Calculated properties

r2SCAN+D3(BJ) gives tetragonal CuScTe2 (space group P-421m, no. 113) an average electron effective mass of 0.43 m₀.
rVV10 predicts that trigonal Br3FH2Sc2 (space group P3m1, no. 156) (remark: doubtful) has an average electron effective mass of 3.19 m₀.
r2SCAN+D3(BJ) predicts that tetragonal AlBrCs2F5Na (space group I4mm, no. 107) has an average electron effective mass of 0.49 m₀.
PBEsol gives tetragonal BaNa2S2 (space group I4/mmm, no. 139) (remark: doubtful) an average electron effective mass of 0.57 m₀.
r2SCAN+D4 gives monoclinic Br4CaK2 (space group C2/m, no. 12) (remark: doubtful) an average electron effective mass of 0.39 m₀.
PBEsol predicts that tetragonal Ca2LiOSb (space group P4/mmm, no. 123) (remark: doubtful: the gap is so narrow that the bands may be inverted) has an average electron effective mass of 0.08 m₀.
PBEsol+D3(BJ) predicts that Cs2MgCdAs2 (space group P-4m2) has an average electron effective mass of 0.22 m₀.
r2SCAN+rVV10 predicts that trigonal SSe4TeZn6 (space group P3m1, no. 156) has an average electron effective mass of 0.14 m₀.
r²SCAN gives monoclinic Cl4Cs2InNa (space group P2/m, no. 10) an average electron effective mass of 0.70 m₀.
PBEsol predicts that triclinic H4K4STe3 (space group P1, no. 1) has an average electron effective mass of 0.18 m₀.
HLE17 predicts that Al5P3Sb2 (space group R3m) has an average electron effective mass of 0.25 m₀.
r²SCAN predicts that monoclinic ClLaO3Se (space group P21/m, no. 11) (remark: doubtful: two programs disagree under PBEsol) has an average electron effective mass of 2.68 m₀.
r²SCAN predicts that monoclinic O6PbSnSr2 (space group Cm, no. 8) has an average electron effective mass of 0.38 m₀.
rMGGAC gives hexagonal BrCsF2 (space group P63/mmc, no. 194) an average electron effective mass of 1.39 m₀.
PBEsol gives orthorhombic Li2O4Pd3 (space group Immm, no. 71) (remark: doubtful: two programs disagree under PBEsol) an average electron effective mass of 0.85 m₀.
HLE16 gives cubic BiHfRh (space group F-43m, no. 216) (remark: doubtful: the gap is so narrow that the bands may be inverted) an average electron effective mass of 0.10 m₀.
r2SCAN+rVV10 predicts that tetragonal AlGa2N4Sc (space group I-4, no. 82) has an average electron effective mass of 0.39 m₀.
MS-B86bl gives NaSr2AcTe2Se2 (space group P2/m) an average electron effective mass of 0.46 m₀.
PBEsol predicts that tetragonal CdS3Zn2 (space group I-4m2, no. 119) (biaxially strained by +1.5% in the (001) plane) has an average electron effective mass of 0.15 m₀.
HSE06 predicts that tetragonal Cd2MgTe4Zn (space group P-42m, no. 111) has an average electron effective mass of 0.13 m₀.
r²SCAN gives orthorhombic S2Sc2Te (space group Immm, no. 71) an average electron effective mass of 0.72 m₀.
HSE06 predicts that SrPbF6 (space group R-3) has an average electron effective mass of 0.90 m₀.
r²SCAN predicts that hexagonal KLaO2 (space group P63/mmc, no. 194) has an average electron effective mass of 0.99 m₀.
r²SCAN gives LaCu5F8 (space group I-4m2) an average electron effective mass of 1.17 m₀.